GaCu2Mn in P4/mmm / PBEsol / volume 12.2 A^3/atom